Computed values

FeCo4Mn in P3m1 was studied in PBEsol, where its bulk modulus equals 207 GPa.
WRuCu2 in Ama2, No. 40 was studied in PBEsol, where its bulk modulus equals 249 GPa.
Sr2CdO3 in P-3m1 was studied in r2SCAN, where its bulk modulus equals 108 GPa.
Within PET-OMAD-S+D3(BJ) (machine-learned potential), Ag2Ga2Te3S in C2, No. 5 is found to have a bulk modulus of 39 GPa.